Computed values

Cu1 Ru1 W1 in I4mm | SG4 | DOS near EF (about ±0.2 eV) 0.912 states/eV per atom | average electron speed at the Fermi level 2.172 10⁵ m/s
In1 Pd1 Sn4 in P4/mmm | r2SCAN | DOS near EF (about ±0.2 eV) 0.405 states/eV per atom | second-order elastic constant C11 83.94 GPa | second-order elastic constant C12 52.39 GPa | second-order elastic constant C13 50.03 GPa | second-order elastic constant C33 83.38 GPa | second-order elastic constant C44 -11.53 GPa
Al1 Nb2 Ru5 in Pmmm | PBEsol | DOS near EF (about ±0.2 eV) 0.874 states/eV per atom
Ag2Cu4Pt in Imm2, +2.4% uniaxial strain along [100] | r2SCAN | DOS near EF (about ±0.2 eV) 0.296 states/eV per atom | ΔE vs. the undeformed cell 2.162 meV/atom | uniaxial stress (tension positive) 1.873 GPa
Pb1 Sb1 Sc2 in Cmcm | r²SCAN+SOC | DOS near EF (about ±0.2 eV) 0.391 states/eV per atom
BaLaTi2O6 in P4/mmm, at 20 GPa | BLYP | DOS near EF (about ±0.2 eV) 0.242 states/eV per atom
Au4 Pt1 Sc5 in P4/mmm | PBEsol | DOS near EF (about ±0.2 eV) 0.770 states/eV per atom
Fe1 H3 in Pm-3m | rSCAN | DOS near EF (about ±0.2 eV) 0.432 states/eV per atom | average electron speed at the Fermi level 3.588 10⁵ m/s | DOS spin polarization near EF -79.15 % | maximum spin magnetic moment on a single atom 0.794 μ_B
MgTaPtAu in P4mm | optB88-vdW | DOS near EF (about ±0.2 eV) 0.548 states/eV per atom | average electron speed at the Fermi level 5.475 10⁵ m/s
Mo3 N1 P1 in Cmcm, same cell size and shape as Cr3NP | BLYP | DOS near EF (about ±0.2 eV) 0.534 states/eV per atom
Au2 Ni1 Pd3 in P4/mmm | PBEsol | DOS near EF (about ±0.2 eV) 0.919 states/eV per atom | DOS spin polarization near EF -53.02 % | isotropic shear modulus μ (Hill approximation) 54.04 GPa | E_Hill 148.4 GPa | second-order elastic constant C12 142.5 GPa | second-order elastic constant C13 179.0 GPa
Co3 Hf2 Zr1 in P4/mmm | vdW-DF-cx | DOS near EF (about ±0.2 eV) 1.084 states/eV per atom | DOS spin polarization near EF -14.09 % | maximum spin magnetic moment on a single atom 0.452 μ_B